First-principles data

CCHCO adsorbate on Rh(111); rev-vdW-DF2; closest C(ads)–Rh(surf) contact 1.94 Å; closest O(ads)–Rh(surf) contact 2.15 Å; maximum C-C bond length within the adsorbate 1.46 Å; C–H bond distance in the adsorbate 1.10 Å; C–O bond distance in the adsorbate 1.28 Å